Relaxed structures from a DFT study of interstitial H in amorphous In-Si oxide (In:Si = 5:1)

They can include metastable forms and reference structures, such as a clean host or a free molecule. Learned potentials proposed many of the starting structures, and made any amorphous part.

A periodic cell (HIn50O95Si10, charge +1), relaxed in r2SCAN:
156
Lattice="12.6622 0 0 0 12.6622 0 0 0 12.6622" pbc="T T T"
O 7.978 6.138 0.042
Si 11.726 6.585 0.043
O 8.112 2.373 0.074
O 0.454 2.824 0.064
Si 11.487 2.585 0.197
O 0.144 5.392 0.172
O 9.116 8.461 0.32
O 5.141 9.371 0.331
O 1.711 9.874 0.32
O 11.114 1.008 0.354
O 4.906 12.061 0.351
O 1.181 0.062 0.468
O 5.691 2.521 0.744
O 11.59 10.612 0.669
O 9.053 11.866 0.672
In 6.985 11.353 0.751
In 3.95 3.87 0.865
O 5.594 5.245 0.857
O 3.037 1.952 1.022
In 3.498 10.593 1.041
Si 7.185 2.182 1.408
O 2.397 5.158 1.499
Si 2.773 6.738 1.47
O 11.113 6.844 1.539
O 11.173 3.377 1.609
In 0.186 9.003 1.559
O 6.917 0.633 1.832
In 8.938 7.007 1.781
In 4.69 0.863 1.904
In 0.543 4.234 1.922
In 10.812 12.281 1.859
In 5.711 8.468 2.184
In 1.468 0.926 2.301
O 4.151 6.952 2.393
O 1.69 7.585 2.378
O 6.88 10.187 2.443
O 7.622 3.314 2.472
O 3.079 12.219 2.652
In 6.222 4.982 2.842
O 7.063 6.926 2.793
O 4.405 4.093 2.93
O 3.825 9.669 2.898
O 12.398 0.087 3.128
O 9.497 1.301 3.095
In 9.711 3.379 3.212
O 1.431 2.782 3.308
O 9.566 5.434 3.342
O 9.597 11.491 3.389
O 12.111 8.915 3.473
O 0.086 5.232 3.687
In 11.425 6.777 3.702
O 4.954 1.552 3.813
O 9.526 7.862 3.81
In 3.252 7.922 4.019
Si 9.049 0.192 4.18
In 10.223 9.718 4.281
In 3.545 3.02 4.416
In 6.844 10.607 4.443
O 5.644 8.808 4.538
In 3.28 11.069 4.454
H 2.111 5.209 4.585
O 7.51 12.649 4.64
O 7.094 4.785 4.72
O 10.822 3.138 5.013
In 8.43 6.391 4.952
In 0.251 3.635 5.056
In 12.032 0.077 5.153
O 2.298 4.584 5.301
O 2.403 9.242 5.312
O 5.104 11.428 5.44
O 8.538 10.071 5.507
O 11.579 10.741 5.508
O 1.7 12.014 5.514
O 9.942 0.302 5.569
In 5.691 0.886 5.592
O 4.47 6.814 5.557
O 11.859 7.524 5.741
O 0.648 1.632 5.791
In 0.387 9.332 5.757
O 3.343 1.487 5.907
Si 5.587 7.96 5.916
O 4.887 3.897 6
O 7.109 2.509 6.141
Si 6.511 4.037 6.053
Si 1.972 0.762 6.309
O 7.128 7.503 6.254
O 9.933 5.869 6.45
In 9.321 11.353 6.947
In 10.471 3.472 7.033
O 12.497 4.252 7.038
In 3.671 5.33 6.99
Si 10.837 7.119 6.976
O 7.049 4.999 7.192
O 5.087 8.823 7.214
O 9.928 8.43 7.336
O 2.29 6.852 7.421
O 5.979 0.351 7.588
In 5.342 11 7.66
O 0.81 9.502 7.795
O 1.742 0.69 7.918
In 7.957 8.444 7.949
O 11.51 1.796 8.023
In 2.927 8.747 7.971
O 7.577 10.489 7.986
O 3.278 10.794 8
In 7.537 1.797 8.11
O 2.41 3.97 8.133
O 10.969 11.066 8.161
O 11.736 7.008 8.34
O 8.839 0.225 8.419
In 0.764 5.747 8.372
In 0.687 2.616 8.461
O 9.126 3.292 8.591
O 4.696 5.318 8.979
In 11.655 9.248 8.986
In 1.641 11.52 9.066
In 10.972 0.202 9.187
O 6.155 2.911 9.213
In 6.918 4.982 9.187
In 3.836 3.311 9.575
O 12.359 4.329 9.694
O 8.78 5.795 9.7
O 7.26 8.038 9.799
O 5.609 10.839 9.809
In 7.81 11.492 9.846
O 3.587 8.424 10.081
In 10.297 4.476 10.184
O 0.124 12.569 10.211
O 1.793 2.594 10.269
O 1.628 6.345 10.288
O 0.624 9.866 10.344
O 10.108 9.06 10.362
In 3.805 6.348 10.648
O 9.813 12 10.74
O 4.334 1.736 10.93
O 2.731 12.027 10.873
In 4.785 12.364 10.88
O 7.05 0.473 10.995
In 5.772 9.006 10.991
In 8.942 7.398 11.085
O 6.558 4.497 11.223
In 6.35 2.427 11.302
In 1.157 4.434 11.262
In 1.703 8.341 11.305
O 10.575 2.898 11.54
O 3.377 4.402 11.491
O 5.662 6.898 11.522
O 10.671 6.166 11.573
O 7.522 10.329 11.618
In 2.176 1.268 11.779
In 0.386 11.31 11.906
In 9.22 0.853 11.99
In 9.762 10.206 12.123
Si 6.489 5.725 12.284
O 12.531 7.969 12.392
O 2.952 7.226 12.614

A periodic cell (HIn50O95Si10, charge +1), relaxed in HSE06:
156
Lattice="12.6622 0 0 0 12.6622 0 0 0 12.6622" pbc="T T T"
O 7.972 6.142 0.029
O 8.095 2.351 0.056
O 0.44 2.843 0.081
Si 11.718 6.572 0.054
Si 11.477 2.607 0.218
O 0.147 5.392 0.184
O 9.121 8.458 0.309
O 5.146 9.351 0.326
O 1.728 9.885 0.334
O 1.156 0.1 0.433
O 11.093 1.035 0.377
O 4.912 12.047 0.36
O 11.605 10.625 0.633
O 5.687 2.518 0.736
O 9.068 11.861 0.668
O 5.594 5.245 0.847
In 7.001 11.364 0.762
In 3.949 3.88 0.873
O 3.049 1.955 1.011
In 3.525 10.571 1.047
Si 7.178 2.182 1.397
O 2.401 5.162 1.529
Si 2.775 6.742 1.485
O 11.061 6.775 1.529
O 11.17 3.39 1.631
In 0.204 9.022 1.555
O 6.909 0.638 1.827
In 8.923 7.01 1.773
In 10.835 12.265 1.841
In 4.686 0.862 1.895
In 0.542 4.241 1.933
In 5.719 8.47 2.176
In 1.473 0.927 2.275
O 4.153 6.962 2.397
O 1.706 7.602 2.387
O 6.87 10.195 2.441
O 7.626 3.311 2.456
O 3.071 12.211 2.624
O 7.052 6.927 2.75
In 6.239 4.981 2.825
O 4.436 4.071 2.924
O 3.863 9.679 2.9
O 12.418 0.071 3.098
O 9.506 1.304 3.115
In 9.714 3.378 3.224
O 1.424 2.773 3.295
O 9.541 5.425 3.362
O 12.054 8.879 3.404
O 9.637 11.486 3.379
O 0.064 5.227 3.694
In 11.4 6.77 3.683
O 4.911 1.517 3.814
O 9.502 7.855 3.816
In 3.272 7.942 4.013
Si 9.079 0.175 4.178
In 10.232 9.702 4.278
In 3.547 3.034 4.411
In 6.85 10.599 4.439
In 3.284 11.084 4.435
O 5.663 8.804 4.548
H 2.081 5.212 4.596
O 7.539 12.634 4.637
O 7.073 4.811 4.722
O 10.815 3.159 5.027
In 8.438 6.387 4.972
In 12.064 0.025 5.112
In 0.242 3.626 5.054
O 2.373 9.268 5.244
O 2.284 4.579 5.295
O 5.108 11.425 5.421
O 8.552 10.091 5.494
O 11.63 10.704 5.466
O 1.726 12.04 5.498
O 9.981 0.266 5.56
In 5.713 0.873 5.561
O 4.446 6.844 5.578
O 11.83 7.559 5.723
O 0.609 1.614 5.778
In 0.405 9.306 5.8
O 3.31 1.541 5.908
Si 5.582 7.969 5.929
O 4.869 3.934 5.99
Si 6.49 4.056 6.048
O 7.073 2.523 6.131
Si 1.958 0.788 6.296
O 7.119 7.504 6.272
O 9.933 5.895 6.452
In 9.297 11.359 6.948
In 10.502 3.439 7.046
O 12.51 4.233 7.045
In 3.652 5.331 7.002
Si 10.829 7.143 6.972
O 7.028 4.997 7.199
O 5.086 8.838 7.222
O 9.91 8.431 7.362
O 5.988 0.343 7.548
O 2.292 6.854 7.453
In 5.334 11.01 7.662
O 0.825 9.501 7.817
O 1.734 0.7 7.903
In 7.943 8.457 7.952
In 2.938 8.736 8.034
O 7.571 10.496 7.995
O 3.282 10.777 8.018
In 7.536 1.8 8.082
O 11.519 1.806 8.088
O 10.946 11.05 8.141
O 2.406 3.974 8.155
O 11.757 7.034 8.313
O 8.825 0.229 8.403
In 0.754 5.749 8.384
In 0.694 2.621 8.476
O 9.136 3.291 8.566
O 4.686 5.293 8.995
In 11.67 9.264 9.001
In 1.665 11.537 9.064
In 10.97 0.174 9.171
O 6.191 2.893 9.218
In 6.927 4.944 9.189
In 3.817 3.33 9.6
O 12.353 4.343 9.698
O 8.765 5.767 9.736
O 7.304 8.08 9.821
O 5.6 10.838 9.814
In 7.794 11.507 9.85
O 3.579 8.402 10.099
In 10.296 4.47 10.19
O 0.113 12.502 10.178
O 1.776 2.599 10.287
O 1.628 6.335 10.297
O 10.15 9.06 10.388
O 0.65 9.837 10.361
In 3.805 6.339 10.66
O 9.789 12.029 10.729
O 4.335 1.743 10.906
O 2.744 12.057 10.863
In 4.798 12.365 10.897
O 7.005 0.46 10.995
In 5.803 9.009 11.003
In 8.964 7.396 11.083
O 6.542 4.488 11.222
In 6.346 2.421 11.296
In 1.139 4.438 11.271
In 1.694 8.314 11.324
O 3.357 4.404 11.507
O 5.666 6.894 11.501
O 10.566 2.925 11.566
O 10.694 6.173 11.55
O 7.522 10.355 11.627
In 2.201 1.28 11.779
In 0.422 11.303 11.895
In 9.234 0.851 12.008
In 9.762 10.204 12.12
Si 6.488 5.723 12.272
O 12.534 7.955 12.437
O 2.944 7.216 12.626

A periodic cell (In50O95Si10), relaxed in r2SCAN:
155
Lattice="12.6622 0 0 0 12.6622 0 0 0 12.6622" pbc="T T T"
O 0.449 2.784 0.04
O 7.952 6.13 0.041
Si 11.715 6.555 0.047
O 8.132 2.367 0.052
Si 11.486 2.543 0.179
O 0.126 5.356 0.168
O 9.127 8.428 0.324
O 1.713 9.853 0.324
O 11.106 0.971 0.364
O 5.099 9.316 0.357
O 4.898 12.027 0.369
O 1.166 0.036 0.518
O 5.706 2.514 0.714
O 11.586 10.612 0.67
O 9.054 11.831 0.691
In 6.981 11.335 0.759
In 3.957 3.842 0.865
O 5.571 5.263 0.864
O 3.051 1.911 1.012
In 3.494 10.555 1.09
Si 7.198 2.186 1.384
O 2.38 5.103 1.471
Si 2.739 6.685 1.474
O 11.11 6.828 1.544
In 0.173 8.994 1.529
O 11.159 3.356 1.572
O 6.928 0.636 1.803
In 8.936 6.994 1.793
In 4.699 0.851 1.914
In 0.516 4.228 1.938
In 10.816 12.262 1.897
In 5.635 8.425 2.248
In 1.47 0.894 2.359
O 7.65 3.313 2.447
O 4.084 6.901 2.433
O 1.607 7.496 2.371
O 6.79 10.175 2.44
O 3.095 12.163 2.67
In 6.253 4.955 2.838
O 7.06 6.915 2.804
O 4.463 4.036 2.901
O 3.731 9.542 2.933
O 9.459 1.315 3.107
O 12.328 0.209 3.191
In 9.778 3.378 3.216
O 1.437 2.789 3.254
O 9.549 5.415 3.353
O 12.101 9.026 3.425
O 9.523 11.501 3.392
O 12.568 5.192 3.671
In 11.465 6.879 3.729
O 4.92 1.55 3.814
O 9.547 7.894 3.801
Si 8.92 0.197 4.144
In 3.072 7.744 4.079
In 10.272 9.77 4.315
In 3.565 3.067 4.448
In 6.856 10.571 4.446
O 5.684 8.789 4.544
In 3.336 10.961 4.466
O 7.372 12.632 4.522
O 7.109 4.787 4.731
In 8.448 6.403 4.941
O 11.021 2.888 4.984
In 0.491 3.75 5.073
In 11.752 0.575 5.173
O 2.401 4.564 5.286
O 2.375 9.164 5.374
O 8.554 10.058 5.518
O 11.531 11.038 5.469
O 5.121 11.377 5.473
O 9.691 0.368 5.599
In 5.635 0.87 5.607
O 4.451 6.808 5.559
O 1.798 11.878 5.566
O 0.808 1.628 5.73
O 11.844 7.822 5.725
In 0.424 9.753 5.815
O 3.422 1.387 5.938
Si 5.58 7.936 5.91
O 7.168 2.462 6.092
O 4.968 3.855 6.069
Si 6.584 4.002 6.064
Si 2.031 0.666 6.294
O 10.068 5.939 6.33
O 7.113 7.445 6.271
In 3.588 5.254 6.902
Si 10.882 7.223 6.925
In 10.573 3.412 6.979
O 12.526 4.237 7.036
In 9.337 11.335 6.957
O 7.222 4.897 7.213
O 5.108 8.802 7.217
O 9.894 8.434 7.394
O 2.303 6.825 7.483
O 6.036 0.329 7.587
In 5.365 10.989 7.674
O 11.598 1.629 7.823
O 0.833 9.629 7.85
O 1.757 0.627 7.905
In 2.937 8.731 7.935
In 7.92 8.425 7.955
O 7.585 10.476 8.003
O 3.321 10.765 8.049
In 7.604 1.79 8.06
O 2.386 3.939 8.18
O 10.962 11.018 8.184
O 11.793 7.056 8.283
In 0.723 2.54 8.43
In 0.762 5.719 8.393
O 8.865 0.203 8.455
O 9.285 3.207 8.552
O 4.685 5.27 8.955
In 11.655 9.227 9.025
In 1.633 11.478 9.064
In 10.98 0.174 9.178
O 6.248 2.882 9.206
In 6.862 4.994 9.188
In 3.829 3.283 9.581
O 12.349 4.272 9.674
O 8.754 5.735 9.72
O 7.244 8.003 9.808
O 5.613 10.816 9.834
In 7.811 11.466 9.869
O 3.569 8.393 10.083
In 10.29 4.431 10.169
O 0.117 12.561 10.215
O 1.783 2.536 10.271
O 1.601 6.309 10.312
O 10.102 9.021 10.386
O 0.599 9.839 10.388
In 3.781 6.313 10.62
O 9.825 11.961 10.752
O 4.356 1.706 10.896
O 2.703 12.005 10.895
In 4.763 12.328 10.902
In 5.755 8.978 11.017
O 7.057 0.419 11.05
In 8.932 7.36 11.089
O 6.518 4.476 11.228
In 6.374 2.394 11.279
In 1.142 4.385 11.261
In 1.707 8.318 11.316
O 10.585 2.839 11.51
O 3.366 4.368 11.48
O 5.635 6.87 11.496
O 10.662 6.129 11.571
O 7.515 10.287 11.638
In 2.154 1.244 11.812
In 0.39 11.308 11.918
In 9.217 0.809 12.004
In 9.763 10.177 12.138
Si 6.464 5.71 12.281
O 12.521 7.937 12.382
O 2.935 7.194 12.627

A periodic cell (HIn50O95Si10, charge +1), relaxed in r2SCAN:
156
Lattice="12.6622 0 0 0 12.6622 0 0 0 12.6622" pbc="T T T"
O 0.474 2.793 0.029
O 7.95 6.147 0.029
Si 11.729 6.573 0.034
O 8.134 2.367 0.067
Si 11.513 2.551 0.188
O 0.131 5.367 0.17
O 9.142 8.433 0.315
O 5.077 9.328 0.335
O 1.707 9.874 0.298
O 11.137 0.976 0.359
O 4.895 12.047 0.373
O 1.217 0.049 0.523
O 5.711 2.534 0.75
O 11.592 10.635 0.654
In 6.988 11.365 0.74
O 9.061 11.849 0.683
In 3.969 3.868 0.892
O 5.588 5.268 0.879
O 3.062 1.949 1.043
In 3.477 10.592 1.072
Si 7.207 2.193 1.407
O 2.385 5.134 1.445
Si 2.74 6.717 1.428
O 11.143 6.867 1.536
In 0.158 9.013 1.504
O 11.199 3.358 1.59
O 6.93 0.642 1.816
In 8.953 6.997 1.778
In 4.707 0.863 1.933
In 10.816 12.276 1.892
In 0.531 4.262 1.952
In 5.663 8.443 2.208
O 1.612 7.533 2.323
In 1.47 0.927 2.366
O 4.086 6.957 2.378
O 6.812 10.186 2.409
O 7.657 3.328 2.461
O 3.102 12.217 2.693
O 7.075 6.918 2.81
In 6.253 4.962 2.862
O 3.726 9.611 2.918
O 4.416 4.129 2.954
O 9.461 1.331 3.1
O 12.332 0.224 3.18
In 9.774 3.391 3.214
O 1.454 2.827 3.281
O 9.594 5.435 3.33
O 12.124 9.043 3.425
O 9.523 11.52 3.385
O 0.014 5.251 3.708
In 11.484 6.889 3.72
O 4.975 1.61 3.819
O 9.563 7.908 3.773
In 3.073 7.846 3.994
Si 8.925 0.216 4.142
In 10.266 9.78 4.29
In 6.859 10.601 4.411
In 3.565 3.05 4.457
O 5.673 8.831 4.493
In 3.329 11.007 4.476
O 7.378 12.656 4.526
O 7.163 4.778 4.736
In 8.457 6.433 4.904
O 10.994 2.925 4.99
In 0.429 3.722 5.081
In 11.754 0.524 5.168
O 2.386 9.168 5.383
O 4.466 6.841 5.47
O 8.544 10.066 5.49
O 11.519 11.023 5.465
O 5.128 11.393 5.466
O 9.697 0.376 5.596
In 5.645 0.878 5.612
O 2.387 4.311 5.612
O 1.757 11.862 5.571
O 0.775 1.608 5.726
O 11.838 7.808 5.722
In 0.414 9.735 5.791
O 3.403 1.342 5.916
Si 5.587 7.976 5.854
O 7.183 2.482 6.133
O 4.989 3.887 6.056
Si 6.61 4.02 6.073
O 7.11 7.478 6.219
Si 1.999 0.651 6.293
O 10.043 5.937 6.323
In 3.77 5.405 6.891
Si 10.856 7.223 6.912
In 9.32 11.324 6.941
In 10.532 3.421 6.988
H 2.39 3.647 7.033
O 12.505 4.22 7.068
O 7.165 4.967 7.224
O 5.086 8.796 7.177
O 9.874 8.439 7.373
O 2.317 6.775 7.483
O 6.01 0.341 7.597
In 5.356 10.988 7.666
O 11.531 1.623 7.834
O 0.823 9.589 7.831
O 1.72 0.616 7.904
In 7.9 8.416 7.938
In 2.911 8.733 7.896
O 7.565 10.468 7.989
O 3.31 10.767 8.032
In 7.582 1.771 8.088
O 2.402 3.694 8.051
O 10.954 11.009 8.161
O 11.756 7.053 8.281
In 0.707 5.725 8.369
O 8.844 0.182 8.451
In 0.621 2.44 8.562
O 9.237 3.224 8.568
O 4.643 5.232 8.933
In 11.642 9.227 9.011
In 1.631 11.476 9.062
In 10.95 0.143 9.175
O 6.208 2.876 9.226
In 6.896 4.97 9.206
In 3.895 3.243 9.582
O 12.366 4.238 9.692
O 8.771 5.738 9.724
O 7.234 7.986 9.794
O 5.608 10.806 9.827
In 7.805 11.454 9.865
O 3.542 8.386 10.04
In 10.296 4.433 10.19
O 0.113 12.625 10.196
O 1.849 2.573 10.267
O 1.594 6.282 10.263
O 10.092 9.033 10.374
O 0.583 9.889 10.367
In 3.769 6.32 10.611
O 9.819 11.96 10.755
O 4.366 1.69 10.941
O 2.696 12.026 10.885
In 4.762 12.311 10.902
O 7.065 0.42 11.049
In 5.764 8.975 11.014
In 8.938 7.37 11.08
O 6.518 4.473 11.233
In 6.379 2.386 11.316
In 1.17 4.404 11.281
In 1.703 8.357 11.281
O 10.591 2.849 11.53
O 3.398 4.371 11.471
O 5.624 6.863 11.489
O 10.668 6.134 11.571
O 7.515 10.284 11.634
In 2.202 1.275 11.83
In 0.392 11.36 11.908
In 9.238 0.826 12.001
In 9.767 10.186 12.136
Si 6.463 5.715 12.283
O 12.53 7.95 12.344
O 2.917 7.2 12.572

A periodic cell (HIn50O95Si10, charge +1), relaxed in HSE06:
156
Lattice="12.6622 0 0 0 12.6622 0 0 0 12.6622" pbc="T T T"
O 8.136 2.364 0.068
O 0.464 2.851 0.05
Si 11.774 6.633 0.114
Si 11.506 2.606 0.215
O 0.139 5.402 0.218
O 11.091 1.037 0.345
O 9.126 8.495 0.334
O 5.133 9.318 0.35
O 1.743 9.914 0.345
O 1.151 0.138 0.429
O 4.938 12.035 0.373
O 5.729 2.508 0.718
O 11.618 10.648 0.671
O 9.067 11.873 0.69
In 3.998 3.876 0.838
O 5.686 5.207 0.769
In 7.006 11.361 0.783
O 3.075 1.95 0.989
In 3.546 10.56 1.08
Si 7.211 2.189 1.407
O 2.411 5.126 1.469
Si 2.778 6.708 1.455
O 11.201 3.368 1.634
O 11.094 6.875 1.565
In 0.233 9.057 1.593
In 8.926 7.022 1.752
O 6.926 0.651 1.85
In 4.696 0.871 1.89
In 10.825 12.311 1.855
In 0.562 4.236 1.969
In 5.673 8.457 2.239
In 1.504 0.907 2.286
O 4.139 6.918 2.388
O 1.677 7.539 2.361
O 7.666 3.314 2.464
O 6.809 10.211 2.457
O 3.088 12.159 2.602
In 6.284 4.968 2.793
O 7.063 6.925 2.753
O 4.508 4.037 2.855
O 3.776 9.582 2.918
O 12.418 0.074 3.093
O 9.523 1.341 3.156
O 1.437 2.753 3.267
In 9.784 3.411 3.259
O 9.519 5.451 3.325
O 9.608 11.529 3.386
O 12.102 8.927 3.464
O 12.602 5.201 3.67
In 11.399 6.808 3.705
O 4.761 1.508 3.821
O 9.511 7.888 3.798
In 3.138 7.801 4.021
Si 9.033 0.209 4.196
In 3.467 3.123 4.345
In 10.213 9.74 4.261
In 6.821 10.636 4.45
In 3.269 11.003 4.426
O 5.669 8.82 4.54
O 7.485 0.016 4.628
O 7.077 4.82 4.736
In 8.406 6.422 4.918
In 11.987 0.091 5.088
O 10.897 3.212 5.069
In 0.369 3.755 5.126
O 2.294 4.528 5.316
O 2.344 9.195 5.28
O 5.068 11.425 5.419
O 1.707 12.002 5.427
O 8.53 10.116 5.472
O 11.573 10.757 5.485
O 9.921 0.293 5.59
In 5.606 0.903 5.552
O 4.4 6.852 5.551
O 0.583 1.608 5.776
O 11.773 7.588 5.759
In 0.361 9.351 5.78
O 4.853 3.883 5.912
Si 5.548 7.962 5.899
O 3.264 1.511 5.986
Si 6.45 4.058 6.042
O 7.043 2.525 6.126
O 7.085 7.489 6.24
Si 1.897 0.718 6.274
O 9.871 5.915 6.464
In 3.536 5.264 6.86
Si 10.731 7.194 6.977
In 9.314 11.309 6.956
H 3.019 2.639 7.141
In 10.508 3.479 7.062
O 12.566 4.247 7.17
O 6.823 5.04 7.235
O 5.073 8.815 7.214
O 9.805 8.476 7.334
O 5.918 0.331 7.527
O 2.204 6.796 7.458
In 5.303 10.992 7.665
O 2.696 3.271 7.838
O 0.796 9.453 7.81
O 1.6 0.58 7.869
In 7.839 8.444 7.931
In 7.5 1.686 8.015
In 2.906 8.695 7.981
O 7.533 10.494 7.984
O 3.258 10.739 8.008
O 11.448 1.878 8.19
O 10.967 11.056 8.152
O 8.825 0.176 8.414
In 0.62 5.888 8.444
O 11.62 7.093 8.355
In 0.683 2.554 8.51
O 8.99 3.286 8.457
O 4.315 5.203 8.881
In 11.681 9.292 9.027
In 7.39 4.662 9.093
In 1.666 11.505 9.092
In 10.967 0.167 9.193
O 6.22 2.825 9.211
In 3.935 3.266 9.581
O 8.986 5.808 9.691
O 12.445 4.384 9.759
O 5.595 10.829 9.83
O 7.353 8.126 9.85
In 7.794 11.466 9.863
O 3.566 8.404 10.063
O 0.113 12.537 10.204
O 1.838 2.665 10.254
O 1.596 6.372 10.312
In 10.476 4.596 10.352
O 10.193 9.1 10.429
O 0.673 9.874 10.37
In 3.799 6.329 10.566
O 9.796 12.007 10.743
O 4.378 1.73 10.942
O 2.751 12.091 10.856
In 4.809 12.357 10.924
O 7.056 0.455 11.012
In 5.804 8.996 11.031
O 6.658 4.502 11.096
In 8.991 7.458 11.079
In 6.392 2.423 11.305
In 1.227 4.476 11.338
In 1.745 8.357 11.34
O 5.649 6.871 11.425
O 3.41 4.408 11.5
O 10.596 2.961 11.572
O 10.728 6.273 11.62
O 7.52 10.35 11.652
In 2.2 1.313 11.768
In 0.419 11.33 11.919
In 9.214 0.833 12.002
Si 6.523 5.722 12.171
In 9.786 10.229 12.158
O 12.597 7.996 12.467
O 7.992 6.196 12.609
O 2.957 7.206 12.607

A periodic cell (HIn50O95Si10, charge +1), relaxed in r2SCAN:
156
Lattice="12.6622 0 0 0 12.6622 0 0 0 12.6622" pbc="T T T"
O 0.447 2.793 0.007
Si 11.714 6.553 0.049
O 8.122 2.329 0.105
Si 11.484 2.516 0.133
O 7.956 6.182 0.059
O 2.849 7.246 0.127
O 0.183 5.396 0.163
O 1.712 9.91 0.241
O 11.123 0.94 0.298
O 9.251 8.444 0.271
O 5.196 9.392 0.313
O 4.888 12.088 0.303
O 1.267 0.061 0.519
O 11.603 10.685 0.578
In 6.944 11.201 0.736
O 9.027 11.799 0.654
O 5.71 2.543 0.789
In 4.003 3.902 0.889
O 5.614 5.31 0.966
In 3.512 10.614 0.956
O 3.066 2.009 1.082
Si 7.183 2.081 1.424
O 11.169 3.32 1.538
O 11.069 6.736 1.539
In 0.185 9.123 1.457
O 2.389 5.083 1.596
Si 2.546 6.72 1.623
O 6.879 0.53 1.775
In 8.935 7.111 1.808
In 4.688 0.83 1.94
In 0.496 4.203 1.898
In 10.795 12.265 1.862
In 1.508 0.9 2.402
O 1.252 7.388 2.386
In 5.464 8.432 2.352
O 6.808 10.102 2.453
O 7.644 3.099 2.573
O 3.783 6.907 2.735
O 3.731 9.604 2.721
O 3.133 12.224 2.721
In 6.706 4.954 2.771
O 7.014 7.05 2.765
H 4.215 5.298 3.026
O 12.331 0.251 3.135
O 9.514 1.279 3.056
O 4.588 4.383 3.06
O 9.065 5.301 3.145
In 9.816 3.368 3.187
O 1.539 2.856 3.315
O 12.086 9.189 3.345
O 9.526 11.482 3.366
O 12.377 5.102 3.619
In 11.782 7.052 3.581
O 5.004 1.803 3.738
O 9.709 7.793 3.813
Si 8.925 0.188 4.1
In 10.265 9.762 4.317
In 6.85 10.583 4.426
In 3.384 10.762 4.386
O 7.37 0 4.473
In 3.554 3.158 4.456
O 5.61 8.837 4.606
In 2.782 7.043 4.655
O 7.031 4.895 4.812
O 11.022 2.891 4.949
In 0.484 3.768 5.027
In 8.515 6.412 4.96
In 11.736 0.558 5.122
O 2.424 4.947 5.158
O 2.358 8.992 5.238
O 5.106 11.423 5.415
In 5.631 0.918 5.522
O 8.557 10.083 5.485
O 11.556 11.038 5.451
O 1.871 11.794 5.519
O 9.686 0.374 5.559
O 0.813 1.577 5.635
O 4.625 6.716 5.729
O 12.009 7.758 5.655
O 3.398 1.411 5.79
In 0.505 9.809 5.775
Si 5.646 7.964 5.962
O 7.15 2.53 6.103
O 4.897 3.811 6.091
Si 6.52 4.048 6.095
Si 2.046 0.623 6.193
O 10.144 5.894 6.29
O 7.213 7.544 6.264
Si 10.986 7.194 6.83
In 10.608 3.418 6.949
In 9.336 11.362 6.925
O 12.607 4.209 6.985
In 3.736 5.267 7.079
O 9.99 8.424 7.247
O 7.033 4.975 7.277
O 5.127 8.82 7.261
O 2.332 6.849 7.358
O 6.028 0.36 7.518
In 5.382 11.008 7.621
O 1.806 0.627 7.814
O 11.63 1.648 7.786
O 0.871 9.636 7.818
In 8.059 8.425 7.995
In 2.971 8.738 7.996
O 7.627 10.463 7.986
O 3.342 10.771 8.042
In 7.576 1.825 8.057
O 2.439 3.932 8.14
O 10.963 11.038 8.149
O 11.851 7.042 8.219
In 0.81 5.711 8.348
O 8.861 0.241 8.413
In 0.771 2.502 8.413
O 9.296 3.236 8.5
In 11.675 9.241 8.96
In 1.649 11.505 9.022
In 10.975 0.201 9.132
O 4.663 5.306 9.075
O 6.25 2.926 9.253
In 6.862 5.062 9.266
In 3.854 3.307 9.632
O 12.382 4.258 9.617
O 8.784 5.721 9.723
O 7.227 7.894 9.773
O 5.638 10.838 9.789
In 7.825 11.497 9.82
In 10.319 4.415 10.127
O 3.537 8.398 10.124
O 0.135 12.623 10.136
O 1.832 2.559 10.259
O 1.613 6.32 10.29
O 10.055 9.008 10.256
O 0.576 9.873 10.359
In 3.756 6.349 10.749
O 9.839 11.973 10.705
O 2.714 12.064 10.847
In 4.783 12.354 10.844
O 7.085 0.466 10.983
O 4.378 1.742 10.957
In 5.809 8.992 10.981
In 8.976 7.339 11.086
In 1.122 4.393 11.236
In 6.4 2.423 11.323
O 6.486 4.515 11.299
In 1.66 8.339 11.327
O 10.576 2.833 11.477
O 3.346 4.396 11.549
O 10.706 6.101 11.542
O 5.602 6.911 11.576
O 7.559 10.274 11.561
In 2.242 1.303 11.842
In 0.412 11.413 11.856
In 9.189 0.78 11.989
In 9.793 10.196 12.045
Si 6.462 5.764 12.337
O 12.47 7.965 12.381
